Calculated properties

CH2CH(CH)O(a) → CHCH(CH)O(a) + H(a) on the Ir(100) facet by rev-vdW-DF2 (remark: not checked against measurements) -> ΔE_rxn (species adsorbed separately) -0.05 eV
reaction Hf(NH2)(Cp)* → HfCp(NH)* + H* on Hf/N-terminated HfN(100) by r2SCAN+rVV10//rev-vdW-DF2 (remark: this method puts whole depositions too far uphill) -> ΔE_rxn (species adsorbed separately) -0.42 eV
the reaction N2O* → NO* + N* on Rh(111) precovered with 9.9 CO per nm², 1.01 nm² cell by RPBE//rev-vdW-DF2 (remark: not checked against measurements) -> ΔE_rxn (species adsorbed separately) -0.29 eV
CH3CH2I(ads) → CH2CH2I(ads) + H(ads) on Mo(110) at a CO precoverage of 10.7 nm⁻², in-plane cell area 1.12 nm² by rev-vdW-DF2 (remark: not checked against measurements) -> ΔE_rxn (species adsorbed separately) 0.81 eV
the reaction Ru(CH3)Cl(CO)3* + H* → RuCl(CO)3* + CH4* on Al/Ru-terminated RuAl(110) by RPBE//rev-vdW-DF2 (remark: this method puts whole depositions too far uphill) -> ΔE_rxn (species adsorbed separately) -0.09 eV
amorphous Si3N4 with 4.3 NH2 and 4.3 NH per nm², etch step (*N)SiF3 + HF(g) + HF(g) → *NH + HF(g) + SiF4(g) (HF breaking the last Si-N back bond, with a second HF as the proton's relay; once the site has reacted with 2 HF; the site also has a dative bond to *NH2), at the Si that starts bonded to F at 1.61, F at 1.61, F at 1.63, N at 1.73 and N at 2.15 Å, whose 1.73 Å bond breaks, 1.16 nm² cell by RPBE//r2SCAN+rVV10 (remark: not checked against measurements; its edge-sharing tetrahedra may be unusually reactive; one patch of a glass that a learned potential made; one site of one small amorphous model; the by-product is still bonded; the surface is metastable, as it has a lower form) -> reaction energy before product desorption (relative to isolated reactants) -1.16 eV, ΔE for desorbing both volatile reaction products 0.07 eV
reaction AlH(CH3)2* → AlH(CH3)* + CH3* on Al/Ni-terminated NiAl(110) precovered with 2.4 dmap per nm², 1.64 nm² cell, dmap: 1-dimethylamino-2-propoxide by RPBE//rev-vdW-DF2 (remark: this method puts whole depositions too far uphill; the layer rearranges into a higher form than its reference, and a lower one may exist; an adsorbed state may be short-lived; the layer rearranges into a lower form than its reference; the layer has a lower arrangement that the search missed) -> ΔE_rxn (species adsorbed separately) -0.34 eV
α-cristobalite SiO2(101) with 4.9 single silanols per nm², etch step (*NH)3SiF + HF(g) + NH3(g) → (*NH)2SiF2 + *NH2 + NH3(g) (HF breaking the Si-N back bond, with NH3 as the proton's relay; NH in place of three of the site's O neighbours), 1.63 nm² cell by rev-vdW-DF2//r2SCAN+rVV10 (remark: not checked against measurements) -> overall reaction energy, separated reactants to separated products -0.39 eV, overall reaction energy at the most favorable site found, separated reactants to separated products -0.62 eV, ΔE from separated reactants to adsorbed products, prior to desorption -0.99 eV, E_des of the gaseous product 0.60 eV
B/P co-doped amorphous silica (3 B and 2 P per 14 Si, Si28B6P4O75 supercell), reaction P=O + H2 → P(H)-OH of one molecule with one P=O bond, at one 1.46 Å bond picked for a low transition state, with the attacked P bonded to O at 1.46, O at 1.56, O at 1.57 and O at 1.58 Å, and the double bond's O to 1 P by r2SCAN+rVV10 (remark: this method missed its lab check on reaction energies; the glass is a bond-switching model) -> overall reaction energy from the free gas molecule and guest-free glass to the product (negative if downhill) 0.37 eV
non-crystalline SiCN hydrogenated to 21 at.% H (cell formula Si46N32C26H28), reaction Si-H + HBr → Si-Br + H2 of one molecule with one Si-H bond, search over bonds of this kind, lowest result by rev-vdW-DF2 on r2SCAN+rVV10 geometries (remark: the same calculation in r2SCAN+rVV10 missed its lab check on reaction energies; the glass is a bond-switching model; this glass's gap and easiest reactions may be those of defects) -> reaction energy ΔE (from the isolated molecule and bare glass, byproduct released as gas, negative if favorable) -1.14 eV
reaction Ta((CH3)3CN)(N(CH3)2)3(NH)* → Ta((CH3)3CN)(N(CH3)2)2(NH)* + N(CH3)2* on N-terminated ε-TaN(10-11) by RPBE//rev-vdW-DF2 (remark: this method puts whole depositions too far uphill) -> ΔE_rxn (species adsorbed separately) -1.80 eV
the reaction [CH3][N]1[Si]2[N]([CH3])[C]12[CH3]* → cyclo[C(CH3)(NCH3)N(CH3)Si]* on Ni/Si-terminated NiSi(010) (axes b < a < c) by optB88-vdW//rev-vdW-DF2 (remark: not checked against measurements; a bond is so stretched that an adsorbate may be little more than its pieces) -> ΔE_rxn (species adsorbed separately) 0.31 eV
germanium (100)-(2×1) with a single iodine on each dimer atom, etch step (*Ge)2(*GeI)GeI + I(g) → (*Ge)2GeI2 + *GeI• (I• breaking the Ge-Ge dimer bond), surface area of 1.28 nm² per cell by HSE06-D3(BJ)//r2SCAN+rVV10 (remark: not checked against measurements; a ligand bridges two atoms, which the equation doesn't show; other bonds change too; the product isn't quite the equation's; without the halogen atom's spin-orbit coupling) -> ΔE from the separated reactants to the product -0.33 eV
HCOOH(ads) → HCOO(ads) + H(ads) on Ru(0001) at a PF3 precoverage of 2.9 nm⁻², in-plane cell area 1.02 nm² by r2SCAN+rVV10//rev-vdW-DF2 (remark: not checked against measurements) -> ΔE_rxn (species adsorbed separately) -1.13 eV
reaction Al(N(CH3)2)2(dmap)* → Al(N(CH3)2)2* + dmap* on Al/Cu-terminated η2-CuAl(001) (axes b < c < a), dmap: 1-dimethylamino-2-propoxide by RPBE//rev-vdW-DF2 (remark: this method puts whole depositions too far uphill) -> ΔE_rxn (species adsorbed separately) -0.24 eV
CH3CH2CH2CH(a) → CH3CH2CH2C(a) + H(a) on the Al-terminated (10-11) face of Ni2Al3 by r2SCAN+rVV10//rev-vdW-DF2 (remark: not checked against measurements) -> ΔE_rxn (species adsorbed separately) -0.59 eV